Simulation summary

Crystal, Symmetry, Theory, Theoretical E_g [eV]
SrPbHf₂O₆, "Pmn2₁, #31", r²SCAN, 3.90
SrCa₂LaNiFeNb₂O₁₂, "Cc, #9", r²SCAN, 0.95
Hg3Cd4Te6I2, P3m1, r2SCAN+rVV10, 0.98
CaSc2O4, Pnma, HSE06, 5.25